Simulation summary

With r2SCAN meta-GGA, we obtain for K2TiTeO6 [No. 225] a calculated band gap of 1.97 eV.

Calculations on MgAl2Se4 [No. 166] with r2SCAN+rVV10 yield a formation energy of -1.13 eV per atom.

Calculations on C7N [R3m] with r2SCAN meta-GGA yield a formation energy of 0.15 eV per atom.

Calculations on K4Ca4Mn8Sn3Sb5 [P4mm] with r2SCAN meta-GGA yield a bulk modulus of 33 GPa.